Calculations on (cyclopentadienyl)indium adsorbed on non-crystalline SiO2 with 4.1 surface OH groups per square nanometer (1.45 nm² cell, gas at 10 Pa) with transition-state theory on ωB97M-V//r2SCAN+rVV10 (remark: not checked against measurements; one patch of a glass that a learned potential made; the reference surface relaxed to a lower form; the slab has a lower form) yield a log10 of the equilibrium fractional coverage by the intact molecule at 250 °C, ignoring reactions of -4.2.